Computed values

| Formula | System | Functional | Remark | Log10 of the net rate per site in s⁻¹, ignoring competing reactions (150 °C) | Log10 of the net rate per site in s⁻¹, ignoring competing reactions (250 °C) | Log10 of the net rate per site in s⁻¹, ignoring competing reactions (350 °C) | Log10 of the net rate per site in s⁻¹, ignoring competing reactions (450 °C) |
|---|---|---|---|---|---|---|---|
| OH-terminated amorphous SiO2 (4.1 OH nm⁻²) | reaction O-H* + Si(nPr)(OMe)3 → O-Si(nPr)(OMe)2* + MeOH (Si(nPr)(OMe)3 = trimethoxy(propyl)silane), lateral cell area 1.45 nm², under 10 Pa of gas | transition-state theory on HSE06-D3(BJ)//r2SCAN+rVV10 | r2SCAN+rVV10 missed its lab check on sticking probabilities; one patch of a glass that a learned potential made; the slab has a lower form | -4.9 | -4.0 | -4.1 | -4.1 |